HSE06 + Boltzmann transport with a constant mean free path run on Cu2As [P4/nmm], r2SCAN structure (remark: the same calculation in r2SCAN missed its lab check) finished: Hall carrier concentration n_H at 295 K (from the magnitude of the mean R_H) = 8.49 ×10²² cm⁻³, Hall mobility μ_H at 295 K per nanometer of mean free path = 0.689 cm2/V·s
r2SCAN + SOC + Boltzmann transport with a constant mean free path run on CaPtSn [Pnma], r2SCAN structure, axes b < a < c (remark: the same calculation in r2SCAN missed its lab check; the mean Hall coefficient's sign depends on the scattering that is assumed) finished: Hall carrier concentration n_H at 295 K (from the magnitude of the mean R_H) = 7.17 ×10²² cm⁻³, Hall mobility μ_H at 295 K per nanometer of mean free path = 0.411 cm2/V·s
r2SCAN + SOC + Boltzmann transport with a constant mean free path run on BaMg2 [P63/mmc], r2SCAN structure (remark: the same calculation in r2SCAN missed its lab check; so anisotropic that a polycrystal's value can lie far from the mean) finished: Hall carrier concentration n_H at 295 K (from the magnitude of the mean R_H) = 0.930 ×10²² cm⁻³, Hall mobility μ_H at 295 K per nanometer of mean free path = 2.85 cm2/V·s
LAK + Boltzmann transport with a constant mean free path run on SrCo2Al9 [P6/mmm, No. 191], relaxed using the r2SCAN functional (remark: the same calculation in r2SCAN missed its lab check) finished: Hall carrier concentration n_H at 295 K (from the magnitude of the mean R_H) = 0.582 ×10²² cm⁻³, Hall mobility μ_H at 295 K per nanometer of mean free path = 3.14 cm2/V·s
HSE06 + Boltzmann transport with a constant mean free path run on Na2In [C2221, No. 20], r2SCAN-optimized geometry with lattice parameters a < c < b (remark: the same calculation in r2SCAN missed its lab check; its Fermi surface is small, so slight doping could change this greatly) finished: Hall carrier concentration n_H at 295 K (from the magnitude of the mean R_H) = 0.0268 ×10²² cm⁻³, Hall mobility μ_H at 295 K per nanometer of mean free path = 7.21 cm2/V·s
r2SCAN + Boltzmann transport with a constant mean free path run on ZrBi [Cmcm, No. 63], relaxed using the r2SCAN functional, a the shortest axis and c the longest (remark: this method missed its lab check) finished: Hall carrier concentration n_H at 295 K (from the magnitude of the mean R_H) = 1.29 ×10²² cm⁻³, Hall mobility μ_H at 295 K per nanometer of mean free path = 1.56 cm2/V·s
r2SCAN + SOC + Boltzmann transport with a constant mean free path run on PbTaSe2 [P-6m2, No. 187], relaxed using the r2SCAN functional (remark: the same calculation in r2SCAN missed its lab check; the lattice has imaginary phonons at 295 K in one or more functionals; so anisotropic that a polycrystal's value can lie far from the mean) finished: Hall carrier concentration n_H at 295 K (from the magnitude of the mean R_H) = 1.25 ×10²² cm⁻³, Hall mobility μ_H at 295 K per nanometer of mean free path = 2.40 cm2/V·s
HSE06 + Boltzmann transport with a constant mean free path run on KRh2As2 [I4/mmm, No. 139], relaxed using the r2SCAN functional (remark: the same calculation in r2SCAN missed its lab check; so anisotropic that a polycrystal's value can lie far from the mean) finished: Hall carrier concentration n_H at 295 K (from the magnitude of the mean R_H) = 0.792 ×10²² cm⁻³, Hall mobility μ_H at 295 K per nanometer of mean free path = 2.98 cm2/V·s
r2SCAN + Boltzmann transport with a constant mean free path run on Rh7B3 [P63mc, No. 186], relaxed using the r2SCAN functional (remark: this method missed its lab check; the bands' parts of the mean Hall coefficient nearly cancel, so unequal scattering could change even its sign) finished: Hall carrier concentration n_H at 295 K (from the magnitude of the mean R_H) = 6.87 ×10²² cm⁻³, Hall mobility μ_H at 295 K per nanometer of mean free path = 0.632 cm2/V·s
LAK + Boltzmann transport with a constant mean free path run on K3Hg11 [Immm, No. 71], relaxed using the r2SCAN functional, a the shortest axis and c the longest (remark: the same calculation in r2SCAN missed its lab check; the mean Hall coefficient's sign depends on the scattering that is assumed) finished: Hall carrier concentration n_H at 295 K (from the magnitude of the mean R_H) = 5.20 ×10²² cm⁻³, Hall mobility μ_H at 295 K per nanometer of mean free path = 0.394 cm2/V·s
PBEsol + Boltzmann transport with a constant mean free path run on ZrIn3 [I4/mmm], r2SCAN structure (remark: the same calculation in r2SCAN missed its lab check; so anisotropic that a polycrystal's value can lie far from the mean) finished: Hall carrier concentration n_H at 295 K (from the magnitude of the mean R_H) = 4.63 ×10²² cm⁻³, Hall mobility μ_H at 295 K per nanometer of mean free path = 0.614 cm2/V·s
LAK + Boltzmann transport with a constant mean free path run on Ag2BiO3 [Pnna, No. 52], relaxed using the r2SCAN functional, a the shortest axis and c the longest (remark: the same calculation in r2SCAN missed its lab check; its Fermi surface is small, so slight doping could change this greatly; so anisotropic that a polycrystal's value can lie far from the mean) finished: Hall carrier concentration n_H at 295 K (from the magnitude of the mean R_H) = 0.0396 ×10²² cm⁻³, Hall mobility μ_H at 295 K per nanometer of mean free path = 8.11 cm2/V·s